Formula, System, Functional, Remark, ΔE_r averaged over coverage from 0 to this value [eV], Average reaction energy from 2.8 per nm² to this coverage [eV]
"rearranged form of bare monoclinic ZrO2(001), after adsorbing 5.6 HF per nm²", "reaction HF(g) → HF(surface, split or whole), 1.07 nm² cell", RPBE//r²SCAN+rVV10, "not checked against measurements; a rebuilt layer, which a real surface needn't reach", -1.37, -1.13